| Crystal | Space group | Functional | Depth of a free layer's highest filled level below the vacuum's [eV] | Step in the vacuum level across a free layer [eV] | Calculated excess of a free layer's band gap over the crystal's [eV] | Net moment of a free layer [μB per nm²] | Exfoliation energy [meV/Å²] |
|---|---|---|---|---|---|---|---|
| tetragonal Ba₂O | P4/nmm, #129 | rev-vdW-DF2 | 2.19 | 0.00 | 0.00 | 0 | 29.5 |
| rhombohedral Sr₂N | R3̄m, #166 | vdW-DF-cx | 3.48 | 0.00 | 0.00 | 0 | 60.5 |